First-principles data

orthorhombic CoGe2La3 [Pnma] was studied in DFT-r2SCAN, where its Co–Ge nearest-neighbor distance equals 2.53 angstrom, its La–Co nearest-neighbor distance equals 2.93 angstrom and its La–Ge nearest-neighbor distance equals 3.07 angstrom.
Within DFT-r2SCAN, NaAuUS3 [Cmcm] is found to have an Au–S nearest-neighbor distance of 2.31 angstrom, a U–S nearest-neighbor distance of 2.70 angstrom and a Na–S nearest-neighbor distance of 2.89 angstrom.
rhombohedral Cl6RbTl2V [R-3] was studied in r2SCAN+U+rVV10, where its V–Cl nearest-neighbor distance equals 2.39 angstrom, its Rb–Cl nearest-neighbor distance equals 3.16 angstrom and its Tl–Cl nearest-neighbor distance equals 3.18 angstrom.
monoclinic Mo3Ta [P21/m] was studied in DFT-r2SCAN, where its Mo–Mo nearest-neighbor distance equals 2.71 angstrom and its Ta–Mo nearest-neighbor distance equals 2.75 angstrom.
Within DFT-r2SCAN, trigonal O6SbScTi [P-31c] is found to have a Ti–O nearest-neighbor distance of 1.97 angstrom, a Sb–O nearest-neighbor distance of 1.98 angstrom and a Sc–O nearest-neighbor distance of 2.15 angstrom.
Within DFT-r2SCAN, tetragonal Ge3PPd4Sr2 [P-4m2] is found to have a Pd–Ge nearest-neighbor distance of 2.51 angstrom, a Pd–P nearest-neighbor distance of 2.51 angstrom and a Sr–Ge nearest-neighbor distance of 3.26 angstrom.
CrRh12Pt3 [P4/mmm] was studied in DFT-r2SCAN, where its Cr–Rh nearest-neighbor distance equals 2.66 angstrom, its Rh–Rh nearest-neighbor distance equals 2.66 angstrom and its Rh–Pt nearest-neighbor distance equals 2.70 angstrom.
monoclinic GaPd6SnSr2 [C2/m] was studied in DFT-r2SCAN, where its Pd–Ga nearest-neighbor distance equals 2.51 angstrom, its Pd–Sn nearest-neighbor distance equals 2.62 angstrom and its Sr–Pd nearest-neighbor distance equals 3.22 angstrom.
Within DFT-r2SCAN, orthorhombic BaIn4Pd2Y [Amm2] is found to have a Pd–In nearest-neighbor distance of 2.75 angstrom, a Ba–Pd nearest-neighbor distance of 2.99 angstrom and an Y–Pd nearest-neighbor distance of 3.01 angstrom.
Within DFT-r2SCAN, cubic Al7Rh [Fm-3m] is found to have an Al–Al nearest-neighbor distance of 2.77 angstrom and a Rh–Al nearest-neighbor distance of 2.77 angstrom.
orthorhombic O10Ta3U [Fddd] was studied in r2SCAN+U, where its Ta–O nearest-neighbor distance equals 1.85 angstrom and its U–O nearest-neighbor distance equals 1.88 angstrom.
Within DFT-r2SCAN, PdAuAl [Cmcm] is found to have a Pd–Al nearest-neighbor distance of 2.59 angstrom and an Au–Al nearest-neighbor distance of 2.63 angstrom.
Within r2SCAN+rVV10, monoclinic AsGeTe2Th4 [P2/m] is found to have a Th–As nearest-neighbor distance of 2.95 angstrom, a Th–Ge nearest-neighbor distance of 2.95 angstrom and a Th–Te nearest-neighbor distance of 3.24 angstrom.
SrMgCr2O8 [P-3m1] was studied in DFT-r2SCAN, where its Cr–O nearest-neighbor distance equals 1.62 angstrom, its Mg–O nearest-neighbor distance equals 2.05 angstrom and its Sr–O nearest-neighbor distance equals 2.62 angstrom.
monoclinic Co2MoNb4Se12 [C2/m] was studied in r2SCAN+rVV10, where its Co–Se nearest-neighbor distance equals 2.34 angstrom, its Mo–Se nearest-neighbor distance equals 2.50 angstrom and its Nb–Se nearest-neighbor distance equals 2.53 angstrom.
Within DFT-r2SCAN, tetragonal Ru3Y4Zn [P4/mmm] is found to have an Y–Ru nearest-neighbor distance of 2.94 angstrom and an Y–Zn nearest-neighbor distance of 3.00 angstrom.